According to LAK on r²SCAN geometries, an In atom (with a share of the trapped electrons; neighbours O at 2.13, 2.14, 2.21 and 2.24 Å; nearest metal In at 2.81 Å; 1.72 Å from the defect) at an O vacancy (charge 0; the missing O was bonded to 2 In and 1 Ga; nearest metals In at 1.7 Å, In at 1.8 Å, Ga at 2.2 Å, Ga at 2.9 Å and In at 3.4 Å) in low-density a-InGaZnO4 model with ρ = 5.24 g·cm⁻³ (remark: such values missed their lab check, which had only other elements; a learned potential made the glass) has a ¹¹⁵In NMR quadrupolar coupling parameter C_Q of -173 MHz and an EFG asymmetry parameter η of 0.75.